Relaxed structures from a DFT study of interstitial C near the interface of SiO2 on 4H-SiC(1-100)

They can include metastable forms and reference structures, such as a clean host or a free molecule. Learned potentials proposed many of the starting structures, and made any amorphous part.

A periodic cell (C81H4O69Si112, charge -1, net moment 1 μB), relaxed in r2SCAN:
266
Lattice="12.3112 0 0 0 10.0772 0 -0.1149 0.7693 25.09" pbc="T T T"
C 4.589 7.195 0.138
Si 7.614 5.166 0.177
Si 4.515 5.283 0.164
C 7.75 7.07 0.181
C 1.47 7.179 0.22
H 3.013 10.029 0.151
Si 10.732 5.141 0.344
Si 1.462 5.288 0.294
C 10.729 7.034 0.367
C 6.059 4.58 1.035
Si 6.147 7.775 1.035
Si 12.274 2.647 1.14
Si 6.075 2.694 1.119
Si 3.009 2.782 1.104
C 9.135 4.54 1.119
Si 3.036 7.763 1.115
C 6.146 9.658 1.136
Si 9.162 2.695 1.211
C 12.284 4.533 1.158
C 3.017 4.677 1.165
Si 9.194 7.759 1.184
Si 12.264 7.758 1.177
C 3.021 9.631 1.175
C 12.211 9.636 1.173
C 9.168 9.653 1.158
Si 1.477 0.194 2.023
Si 4.571 0.204 2.003
C 1.508 2.086 2.007
C 4.531 2.103 1.983
C 7.608 2.087 2.048
Si 7.639 0.191 2.074
Si 10.698 0.185 2.077
C 10.72 2.08 2.05
C 6.124 7.118 2.831
Si 6.085 5.22 2.862
Si 9.153 5.212 2.907
Si 12.258 5.2 2.936
Si 3.019 5.251 2.933
C 3.028 7.139 2.899
C 9.178 7.109 2.931
C 12.26 7.101 2.93
Si 1.487 2.705 3.798
Si 4.543 2.711 3.783
Si 7.618 2.706 3.814
Si 10.712 2.702 3.818
C 1.486 4.595 3.823
C 4.559 4.602 3.786
C 7.614 4.595 3.787
C 10.7 4.59 3.799
Si 1.487 7.748 3.812
Si 7.633 7.737 3.801
Si 10.716 7.732 3.824
Si 4.577 7.754 3.767
C 1.472 9.635 3.796
C 4.57 9.642 3.777
C 7.635 9.625 3.825
C 10.702 9.621 3.828
Si 3.022 0.184 4.676
Si 6.091 0.187 4.698
Si 9.168 0.181 4.718
Si 12.246 0.183 4.698
C 3.017 2.08 4.676
C 6.079 2.082 4.677
C 9.164 2.08 4.69
C 12.254 2.081 4.684
Si 1.472 5.225 5.603
Si 4.553 5.228 5.571
Si 7.619 5.228 5.577
Si 10.699 5.224 5.584
C 1.477 7.12 5.588
C 4.565 7.124 5.55
C 7.626 7.12 5.576
C 10.705 7.115 5.591
C 3.018 9.63 6.44
Si 3.006 2.702 6.457
Si 6.078 2.704 6.456
Si 9.163 2.705 6.467
Si 12.241 2.702 6.466
C 3.017 4.593 6.475
C 6.08 4.594 6.455
C 9.162 4.596 6.464
C 12.232 4.592 6.475
Si 3.025 7.743 6.467
Si 6.091 7.749 6.47
Si 9.166 7.746 6.483
Si 12.24 7.744 6.485
C 6.089 9.635 6.466
C 9.167 9.632 6.481
C 12.236 9.63 6.457
C 1.466 2.072 7.334
C 4.542 2.081 7.324
C 7.619 2.08 7.337
C 10.699 2.087 7.346
Si 1.47 10.248 7.33
Si 4.541 10.258 7.355
Si 7.627 10.261 7.367
Si 10.71 10.262 7.378
Si 6.073 5.23 8.233
C 3.028 7.108 8.245
C 6.091 7.123 8.243
Si 3.015 5.222 8.268
Si 9.161 5.235 8.252
Si 12.217 5.223 8.264
C 9.164 7.125 8.259
C 12.225 7.109 8.259
Si 1.449 2.694 9.117
Si 4.53 2.705 9.093
Si 7.611 2.705 9.111
Si 10.691 2.711 9.13
C 1.447 4.585 9.125
C 7.609 4.596 9.087
Si 1.472 7.731 9.112
Si 4.561 7.751 9.149
Si 7.627 7.755 9.148
C 1.462 9.588 9.054
C 4.524 9.629 9.116
C 7.629 9.638 9.143
C 10.727 9.643 9.141
C 4.561 4.598 9.165
C 10.678 4.606 9.185
Si 10.697 7.764 9.17
C 3.004 2.064 9.951
C 6.056 2.069 9.95
C 9.148 2.079 9.989
C 12.214 2.096 9.997
Si 2.916 10.247 10.024
Si 6.054 10.258 9.99
Si 9.196 10.269 10.022
Si 0.027 10.275 10.066
Si 7.6 5.238 10.838
Si 1.442 5.217 10.899
C 1.473 7.105 10.886
C 7.63 7.138 10.936
Si 4.583 5.218 10.987
Si 10.684 5.252 11.003
C 4.584 7.132 10.955
C 10.689 7.155 10.99
Si 2.954 2.654 11.712
Si 6.019 2.671 11.7
Si 9.167 2.676 11.762
Si 12.224 2.68 11.796
C 2.971 4.552 11.752
C 9.08 4.561 11.762
Si 2.998 7.739 11.787
Si -0.029 7.777 11.794
Si 6.112 7.806 11.84
C 0.041 9.634 11.833
C 2.865 9.619 11.795
C 6.041 9.676 11.77
C 9.205 9.689 11.819
C 1.445 10.395 11.786
C 6.16 4.55 11.85
C 12.229 4.596 11.903
Si 9.148 7.819 11.857
C 1.433 1.725 12.392
C 7.565 2.114 12.595
Si 7.602 10.329 12.644
C 4.491 2.099 12.654
C 10.688 2.067 12.667
Si 4.449 10.273 12.673
Si 10.8 10.272 12.769
O 8.659 4.957 13.139
O 3.139 6.92 13.231
O -0.031 7.058 13.284
Si 2.951 5.313 13.435
Si 7.12 4.447 13.513
O 6.363 7.497 13.475
O 8.958 7.57 13.497
Si 0.065 5.459 13.59
H 10.675 2.496 13.677
O 7.3 2.832 13.852
H 4.55 9.815 14.078
Si 1.419 1.456 14.24
O 1.531 5.087 14.177
O 7.586 9.737 14.169
Si 4.109 2.834 14.302
O 4.057 4.485 14.284
Si 7.648 8.112 14.32
O 10.854 9.798 14.361
O 1.84 9.944 14.476
O 2.637 2.367 14.803
O 11.383 5.133 14.832
O 6.557 5.058 14.87
O 4.996 2.416 15.578
O 2.923 7.812 15.769
Si 1.848 9.043 15.814
O 7.689 7.857 15.921
Si 11.246 9.409 15.886
O 0.312 8.531 16.015
Si 11.48 4.726 16.394
Si 6.273 5.237 16.448
O 11.095 3.154 16.495
O 5.263 6.514 16.547
O 10.016 8.675 16.618
O 11.548 0.632 16.791
Si 4.122 7.6 16.859
Si 4.518 2.954 17.035
O 0.659 4.92 17.044
O 7.768 5.287 17
O 2.347 10.05 17.007
O 3.158 3.837 17.11
O 4.76 9.096 17.136
Si 8.551 8.371 17.227
O 10.407 5.54 17.28
Si 11.793 2.05 17.445
O 5.666 4.035 17.373
O 1.048 2.414 17.647
Si 1.698 3.897 17.775
Si 3.744 10.194 17.827
O 4.35 1.615 17.945
Si 8.963 5.571 18.007
O 7.818 9.655 17.958
O 3.329 7.194 18.224
O 8.707 7.165 18.347
O 11.152 2.147 18.92
O 8.906 4.391 19.14
O 1.897 4.293 19.335
O 3.442 9.657 19.331
Si 8.053 10.218 19.492
Si 3.434 8.049 19.596
O 9.631 9.828 19.618
O 7.921 1.803 19.771
O 4.889 7.684 20.181
Si 8.6 3.263 20.298
O 11.739 8.184 20.305
Si 11.343 2.172 20.521
O 2.134 7.68 20.457
O 7.048 9.326 20.469
Si 10.714 9.389 20.731
Si 1.27 4.346 20.82
O 0.254 3.101 21.012
O 0.464 5.756 20.97
Si 0.657 7.367 21.026
O 11.576 0.655 21.056
O 9.957 2.805 21.062
Si 6.166 8.069 21.087
O 7.01 6.694 21.259
O 7.827 4.177 21.433
O 2.48 4.167 21.915
O 9.715 8.954 21.917
Si 7.85 5.638 22.168
O 9.293 6.407 22.363
O 0.622 7.886 22.545
O 5.514 8.36 22.535
Si 9.405 7.887 23.058
O 2.925 8.957 23.096
Si 2.743 4.515 23.472
Si 1.391 8.784 23.629
Si 4.463 8.931 23.602
O 4.089 5.429 23.739
O 7.328 5.456 23.703
O 0.747 10.296 23.665
O 4.935 10.504 23.72
O 7.621 0.898 23.835
O 10.468 0.87 23.868
O 1.447 5.418 23.88
O 8.018 8.235 23.878
H 10.679 5.49 24.027
O 10.672 8.136 24.042
Si 11.959 1.03 24.546
Si 6.147 1.122 24.537
O 2.849 3.264 24.543
Si 9.044 1.204 24.584
O 5.938 2.732 24.725
O 12.195 2.651 24.745
O 9.053 2.827 24.795

A periodic cell (C81H4O69Si112, charge +1, net moment 1 μB), relaxed in r2SCAN:
266
Lattice="12.3112 0 0 0 10.0772 0 -0.1149 0.7693 25.09" pbc="T T T"
C 4.588 7.193 0.136
Si 7.614 5.165 0.172
Si 4.515 5.282 0.157
C 7.749 7.069 0.179
C 1.47 7.177 0.217
H 3.014 10.028 0.15
Si 10.733 5.141 0.338
Si 1.463 5.286 0.286
C 10.729 7.033 0.365
C 6.06 4.579 1.035
Si 6.146 7.775 1.026
Si 12.275 2.647 1.134
Si 6.075 2.694 1.115
Si 3.01 2.782 1.099
C 9.136 4.54 1.119
Si 3.036 7.762 1.105
C 6.146 9.657 1.137
Si 9.162 2.696 1.206
C 12.285 4.533 1.157
C 3.017 4.676 1.164
Si 9.194 7.759 1.178
Si 12.265 7.757 1.169
C 3.021 9.63 1.175
C 12.212 9.635 1.172
C 9.168 9.653 1.159
Si 1.476 0.194 2.014
Si 4.572 0.204 1.995
C 1.508 2.086 2.008
C 4.531 2.102 1.985
C 7.608 2.087 2.049
Si 7.639 0.191 2.067
Si 10.699 0.185 2.07
C 10.721 2.079 2.051
C 6.124 7.118 2.832
Si 6.086 5.219 2.853
Si 9.154 5.212 2.899
Si 12.259 5.199 2.927
Si 3.021 5.251 2.924
C 3.028 7.139 2.898
C 9.178 7.108 2.932
C 12.261 7.101 2.93
Si 1.488 2.707 3.789
Si 4.544 2.711 3.774
Si 7.619 2.707 3.806
Si 10.713 2.703 3.809
C 1.486 4.595 3.823
C 4.559 4.602 3.787
C 7.615 4.595 3.787
C 10.701 4.59 3.799
Si 1.487 7.747 3.8
Si 7.633 7.736 3.792
Si 10.717 7.732 3.814
Si 4.578 7.753 3.757
C 1.473 9.635 3.798
C 4.569 9.641 3.781
C 7.636 9.624 3.829
C 10.703 9.621 3.831
Si 3.022 0.185 4.665
Si 6.091 0.188 4.689
Si 9.169 0.182 4.708
Si 12.248 0.185 4.686
C 3.018 2.081 4.679
C 6.079 2.082 4.679
C 9.165 2.079 4.692
C 12.255 2.081 4.686
Si 1.473 5.226 5.592
Si 4.556 5.228 5.56
Si 7.62 5.227 5.567
Si 10.7 5.224 5.574
C 1.478 7.121 5.589
C 4.566 7.124 5.552
C 7.627 7.119 5.578
C 10.706 7.115 5.592
Si 3.009 2.707 6.445
Si 6.082 2.706 6.445
C 3.016 9.63 6.448
Si 9.161 2.707 6.457
Si 12.241 2.707 6.454
C 3.018 4.596 6.477
C 6.08 4.594 6.457
C 9.164 4.596 6.466
C 12.233 4.595 6.477
Si 3.027 7.741 6.452
Si 6.092 7.745 6.461
Si 9.166 7.742 6.472
Si 12.241 7.741 6.47
C 6.09 9.633 6.473
C 9.167 9.63 6.487
C 12.239 9.63 6.464
C 1.467 2.077 7.336
C 4.543 2.081 7.328
C 7.621 2.081 7.34
Si 1.471 10.261 7.315
Si 4.545 10.263 7.335
C 10.7 2.086 7.35
Si 7.627 10.265 7.359
Si 10.707 10.266 7.353
Si 6.078 5.228 8.225
Si 9.16 5.231 8.243
C 3.025 7.116 8.246
C 6.095 7.121 8.245
Si 3.016 5.223 8.258
Si 12.22 5.223 8.254
C 9.164 7.123 8.26
C 12.23 7.116 8.26
Si 1.452 2.703 9.098
Si 4.543 2.715 9.082
Si 7.613 2.709 9.103
Si 10.682 2.72 9.118
C 1.449 4.583 9.127
C 7.611 4.597 9.091
Si 1.473 7.731 9.106
Si 4.568 7.728 9.143
Si 7.628 7.75 9.147
C 1.46 9.625 9.089
C 4.541 9.615 9.123
C 7.629 9.636 9.146
C 10.705 9.625 9.146
C 4.561 4.603 9.169
C 10.682 4.609 9.19
Si 10.692 7.736 9.163
Si 2.991 10.257 9.94
C 3.007 2.062 9.953
C 6.058 2.071 9.955
C 9.15 2.08 9.995
C 12.215 2.09 9.998
Si 6.072 10.265 9.994
Si 9.175 10.274 10.027
Si 12.248 10.28 9.965
Si 7.604 5.239 10.838
Si 1.445 5.199 10.894
C 1.478 7.09 10.878
C 7.633 7.14 10.941
Si 4.59 5.211 10.988
Si 10.687 5.243 11.004
C 4.582 7.134 10.961
C 10.699 7.155 10.995
Si 2.99 2.648 11.712
Si 6.036 2.683 11.699
Si 9.161 2.684 11.763
Si 12.204 2.672 11.796
C 2.968 4.541 11.764
C 9.083 4.566 11.769
Si -0.012 7.742 11.782
Si 2.99 7.707 11.774
C 0.117 9.647 11.83
C 2.806 9.638 11.801
C 6.04 9.678 11.773
C 9.213 9.687 11.821
C 6.166 4.555 11.857
C 12.241 4.583 11.912
Si 6.119 7.801 11.852
Si 9.147 7.811 11.867
C 1.458 10.301 12.047
C 1.445 1.67 12.36
C 7.569 2.118 12.605
C 4.504 2.107 12.667
C 10.686 2.068 12.678
Si 4.467 10.297 12.663
Si 7.605 10.333 12.66
Si 10.783 10.285 12.768
O 8.667 4.957 13.143
O 3.13 6.934 13.229
O -0.019 7.066 13.279
Si 2.953 5.323 13.447
Si 7.128 4.456 13.53
O 6.365 7.504 13.482
O 8.96 7.574 13.502
Si 0.066 5.464 13.607
H 10.672 2.499 13.689
O 7.296 2.835 13.857
H 4.454 9.758 14.038
O 1.536 5.101 14.184
O 7.589 9.738 14.175
Si 1.446 1.453 14.256
Si 4.122 2.864 14.313
O 4.075 4.506 14.284
Si 7.652 8.11 14.339
O 10.93 9.748 14.312
O 1.796 9.969 14.546
O 2.595 2.441 14.741
O 11.381 5.145 14.835
O 6.559 5.065 14.877
O 4.949 2.384 15.592
O 2.938 7.829 15.771
O 7.696 7.862 15.931
Si 1.844 9.026 15.887
Si 11.261 9.399 15.881
O 0.311 8.497 16.037
Si 11.483 4.745 16.409
O 11.104 3.17 16.486
Si 6.283 5.247 16.464
O 5.267 6.519 16.549
O 10.005 8.729 16.604
O 11.626 0.675 16.666
Si 4.135 7.608 16.881
O 0.67 4.941 17.033
O 7.777 5.306 17.003
O 2.348 10.056 17.043
Si 4.517 2.954 17.064
O 3.163 3.844 17.091
O 4.762 9.109 17.146
Si 8.55 8.391 17.245
O 10.411 5.56 17.283
Si 11.806 2.059 17.43
O 5.68 4.025 17.36
O 1.06 2.434 17.61
Si 1.707 3.918 17.775
Si 3.755 10.194 17.871
O 4.346 1.621 17.973
Si 8.969 5.582 18.022
O 7.81 9.669 17.958
O 3.322 7.204 18.226
O 8.723 7.181 18.349
O 11.165 2.085 18.895
O 8.911 4.393 19.136
O 1.911 4.304 19.328
O 3.449 9.647 19.361
Si 8.051 10.22 19.503
Si 3.434 8.034 19.62
O 9.628 9.815 19.612
O 7.923 1.804 19.772
O 4.894 7.663 20.179
Si 8.607 3.261 20.298
O 11.73 8.165 20.301
Si 11.354 2.147 20.505
O 2.127 7.662 20.46
O 7.042 9.322 20.465
Si 10.71 9.374 20.729
Si 1.274 4.337 20.816
O 9.976 2.8 21.033
O 0.271 3.078 20.969
O 0.457 5.739 20.969
Si 0.646 7.35 21.029
Si 6.17 8.059 21.089
O 11.579 10.713 21.05
O 7.02 6.69 21.257
O 7.842 4.172 21.435
O 2.48 4.157 21.912
O 9.707 8.953 21.916
Si 7.856 5.633 22.17
O 9.298 6.402 22.372
O 0.613 7.877 22.545
O 5.513 8.354 22.532
Si 9.404 7.886 23.058
O 2.923 8.949 23.09
Si 2.745 4.508 23.467
Si 1.389 8.781 23.62
Si 4.461 8.928 23.594
O 4.09 5.423 23.738
O 7.327 5.451 23.703
O 0.748 10.293 23.663
O 4.932 10.501 23.721
O 7.62 0.896 23.835
O 10.468 0.869 23.866
O 1.449 5.412 23.878
O 8.017 8.236 23.881
H 10.68 5.484 24.023
O 10.671 8.139 24.043
Si 11.96 1.029 24.539
Si 6.145 1.121 24.53
O 2.85 3.259 24.544
Si 9.043 1.204 24.577
O -0.114 2.649 24.745
O 5.937 2.731 24.725
O 9.053 2.826 24.795

A periodic cell (C81H4O69Si112, charge -1, net moment 1 μB), relaxed in r2SCAN:
266
Lattice="12.3112 0 0 0 10.0772 0 -0.1149 0.7693 25.09" pbc="T T T"
C 4.591 7.195 0.136
Si 7.616 5.165 0.176
Si 4.516 5.283 0.162
C 7.753 7.07 0.18
C 1.472 7.178 0.219
H 3.014 10.028 0.151
Si 10.734 5.141 0.344
Si 1.464 5.288 0.293
C 10.732 7.034 0.367
C 6.061 4.58 1.035
Si 6.148 7.775 1.032
Si 12.276 2.647 1.139
Si 6.077 2.695 1.119
Si 3.01 2.783 1.103
C 9.137 4.54 1.119
Si 3.038 7.763 1.112
C 6.147 9.658 1.137
Si 9.164 2.695 1.21
C 12.286 4.533 1.159
C 3.019 4.677 1.166
Si 9.196 7.759 1.183
Si 12.266 7.757 1.176
C 3.022 9.631 1.176
C 12.213 9.635 1.173
C 9.17 9.653 1.159
Si 1.478 0.194 2.022
Si 4.572 0.204 2.002
C 1.51 2.087 2.008
C 4.532 2.103 1.984
C 7.609 2.087 2.048
Si 7.641 0.191 2.072
Si 10.7 0.185 2.077
C 10.722 2.08 2.051
C 6.125 7.119 2.831
Si 6.086 5.22 2.86
Si 9.155 5.212 2.906
Si 12.26 5.2 2.936
Si 3.021 5.251 2.932
C 3.029 7.139 2.898
C 9.18 7.109 2.932
C 12.262 7.101 2.931
Si 1.488 2.706 3.797
Si 4.544 2.711 3.781
Si 7.619 2.707 3.811
Si 10.714 2.703 3.817
C 1.487 4.596 3.824
C 4.56 4.602 3.787
C 7.615 4.595 3.786
C 10.701 4.59 3.799
Si 1.488 7.748 3.811
Si 7.634 7.737 3.799
Si 10.718 7.732 3.823
Si 4.577 7.754 3.766
C 1.473 9.636 3.798
C 4.569 9.642 3.78
C 7.636 9.625 3.825
C 10.704 9.621 3.83
Si 3.022 0.185 4.678
Si 6.092 0.188 4.695
Si 9.168 0.182 4.715
Si 12.249 0.184 4.699
C 3.018 2.081 4.678
C 6.08 2.083 4.676
C 9.165 2.08 4.688
C 12.255 2.082 4.685
Si 1.472 5.226 5.603
Si 4.553 5.228 5.57
Si 7.619 5.228 5.576
Si 10.701 5.224 5.584
C 1.478 7.121 5.589
C 4.564 7.124 5.551
C 7.627 7.119 5.575
C 10.707 7.115 5.591
C 3.015 9.631 6.447
Si 3.007 2.704 6.457
Si 6.079 2.705 6.453
Si 9.162 2.706 6.465
Si 12.242 2.704 6.466
C 3.017 4.596 6.477
C 6.08 4.594 6.454
C 9.163 4.596 6.464
C 12.233 4.594 6.477
Si 3.025 7.743 6.467
Si 6.091 7.747 6.468
Si 9.166 7.744 6.48
Si 12.242 7.743 6.485
C 6.09 9.634 6.464
C 9.166 9.631 6.479
C 12.239 9.631 6.463
C 1.466 2.076 7.336
C 4.544 2.082 7.323
C 7.619 2.081 7.335
C 10.697 2.088 7.345
Si 1.469 10.256 7.338
Si 4.545 10.261 7.347
Si 7.627 10.263 7.364
Si 10.706 10.264 7.367
Si 6.073 5.229 8.232
C 3.024 7.113 8.248
C 6.092 7.121 8.24
Si 3.013 5.222 8.272
Si 9.161 5.232 8.252
Si 12.22 5.223 8.268
C 9.163 7.123 8.256
C 12.228 7.113 8.262
Si 1.45 2.692 9.12
Si 4.532 2.708 9.093
Si 7.61 2.706 9.11
Si 10.689 2.713 9.129
C 1.448 4.583 9.13
C 7.609 4.596 9.086
Si 1.471 7.737 9.123
Si 4.565 7.74 9.148
Si 7.626 7.753 9.147
C 1.458 9.613 9.086
C 4.537 9.621 9.109
C 7.627 9.637 9.139
C 10.707 9.633 9.133
C 4.561 4.601 9.166
C 10.68 4.608 9.187
Si 10.692 7.75 9.17
C 3.01 2.062 9.949
C 6.057 2.07 9.95
C 9.146 2.08 9.986
C 12.209 2.089 9.994
Si 2.972 10.246 9.993
Si -0.045 10.269 10.026
Si 6.062 10.262 9.993
Si 9.182 10.272 10.026
Si 7.6 5.238 10.838
Si 1.444 5.21 10.909
C 1.474 7.102 10.89
C 7.629 7.139 10.932
Si 4.581 5.214 10.994
Si 10.691 5.247 11.01
C 4.582 7.135 10.953
C 10.693 7.157 10.989
Si 2.949 2.638 11.726
Si 6.017 2.671 11.705
Si 9.166 2.678 11.761
Si 12.233 2.664 11.809
C 2.971 4.548 11.76
C 6.162 4.551 11.85
C 9.081 4.563 11.76
Si 2.997 7.738 11.788
Si -0.025 7.773 11.796
Si 6.112 7.809 11.84
C 2.843 9.636 11.787
C 0.073 9.651 11.825
C 6.038 9.679 11.766
C 9.209 9.69 11.816
C 12.236 4.59 11.91
Si 9.147 7.819 11.858
C 1.457 10.363 11.95
C 1.441 1.709 12.385
C 7.565 2.114 12.594
Si 7.601 10.329 12.646
C 4.495 2.1 12.657
C 10.681 2.071 12.662
Si 4.446 10.284 12.684
Si 10.8 10.285 12.783
O 8.661 4.954 13.135
O 3.151 6.931 13.227
O -0.043 7.061 13.281
Si 2.961 5.322 13.446
Si 7.122 4.447 13.517
O 6.361 7.496 13.469
O 8.952 7.565 13.49
Si 0.069 5.461 13.602
H 10.682 2.493 13.675
O 7.3 2.832 13.852
H 4.558 9.781 14.067
O 1.54 5.127 14.187
O 7.583 9.732 14.166
Si 4.08 2.845 14.302
O 4.086 4.505 14.277
Si 7.646 8.107 14.321
O 10.815 9.77 14.35
Si 1.282 1.514 14.363
O 1.968 10.011 14.489
O 2.589 2.46 14.74
O 11.38 5.131 14.834
O 6.573 5.067 14.872
O 4.956 2.39 15.574
O 2.936 7.833 15.772
Si 1.887 9.096 15.799
O 7.683 7.849 15.918
Si 11.242 9.421 15.883
O 0.339 8.6 15.983
Si 11.466 4.715 16.396
Si 6.269 5.236 16.449
O 11.047 3.157 16.512
O 5.261 6.512 16.547
O 10.03 8.612 16.583
O 11.421 0.613 16.858
Si 4.125 7.605 16.863
Si 4.508 2.939 17.036
O 0.648 4.899 17.042
O 7.76 5.28 17.015
O 2.364 10.051 17.049
O 3.143 3.81 17.125
Si 8.567 8.358 17.216
O 4.778 9.092 17.156
O 10.402 5.548 17.279
Si 11.757 2.043 17.441
O 5.656 4.025 17.353
O 1.018 2.389 17.645
Si 1.677 3.866 17.773
O 7.844 9.654 17.94
Si 3.765 10.191 17.852
O 4.376 1.611 17.966
Si 8.963 5.569 18.011
O 3.333 7.194 18.228
O 8.704 7.162 18.349
O 11.146 2.177 18.934
O 8.912 4.391 19.149
O 1.874 4.266 19.335
O 3.475 9.652 19.359
Si 8.062 10.214 19.477
Si 3.443 8.04 19.603
O 9.637 9.824 19.618
O 7.925 1.798 19.763
O 4.894 7.656 20.191
Si 8.602 3.257 20.298
O 11.745 8.183 20.306
O 7.049 9.321 20.449
Si 11.339 2.175 20.53
O 2.141 7.676 20.464
Si 10.72 9.388 20.728
Si 1.262 4.338 20.823
O 0.244 3.101 21.046
O 0.466 5.755 20.972
Si 0.662 7.364 21.024
O 11.578 0.654 21.058
O 9.948 2.796 21.08
Si 6.173 8.066 21.08
O 7.024 6.698 21.266
O 7.824 4.173 21.434
O 2.481 4.167 21.913
O 9.721 8.948 21.916
Si 7.854 5.632 22.168
O 9.3 6.398 22.372
O 0.624 7.882 22.546
O 5.523 8.371 22.53
Si 9.411 7.883 23.056
O 2.928 8.956 23.096
Si 2.744 4.514 23.468
Si 1.393 8.783 23.625
Si 4.467 8.932 23.595
O 4.09 5.428 23.74
O 7.329 5.453 23.704
O 0.75 10.295 23.667
O 4.933 10.507 23.724
O 7.621 0.897 23.838
O 10.47 0.868 23.87
O 1.448 5.416 23.881
O 8.024 8.235 23.88
H 10.683 5.487 24.028
O 10.676 8.134 24.043
Si 11.962 1.03 24.545
Si 6.147 1.122 24.536
O 2.85 3.264 24.543
Si 9.046 1.203 24.582
O -0.114 2.65 24.747
O 5.939 2.733 24.726
O 9.055 2.826 24.796
